Simulation summary

- Hf2ZrSe4Te2 [P3m1], at 3 GPa: rVV10 lowest zone-center optical phonon frequency (negative if imaginary) 25.25 cm⁻¹
- ordered Hf$_{0.75}$Ti$_{0.25}$P [No. 156], at 5 GPa: DFT-r2SCAN lowest zone-center optical phonon frequency (negative if imaginary) 92.44 cm⁻¹
- Zn$_2$GeO$_4$ [No. 65], lattice parameters set to Zn$_2$SnO$_4$ values: MACE-MPA-0 (machine-learned potential) lowest zone-center optical phonon frequency (negative if imaginary) -102.1 cm⁻¹
- beta-Ga2O3 [C2/m], -4.5% biaxial strain in the (001) plane: DFT-PBEsol lowest zone-center optical phonon frequency (negative if imaginary) 98.73 cm⁻¹, orientation-averaged phonon thermal conductivity at 300 K 17.80 W/(m·K), direction-averaged lattice contribution to the thermal conductivity at 300 K with every element isotopically pure 18.01 W/(m·K) [lab value: unstrained Ga2O3 (β, C2/m): thermal conductivity = 21 W/(m K)]